α-cristobalite SiO2(101) with 4.9 single silanols per nm², band of the rock of CH3 bonded to Si (mixed with the antisymmetric Si-C stretch of CH3 bonded to Si; the 2nd highest in wavenumber of 3 such; 2 modes per cell) at the reacting site before the step O-SiMe3* + Al2Me6 → O-Al2Me5* + SiMe4 (earlier: SiMe3(NMe2) binds at O-H and loses NMe2 as HNMe2), 1.6 nm² cell; rev-vdW-DF2 (remark: not checked against measurements); infrared intensity (per cell, field normal to the surface): 0.2 km/mol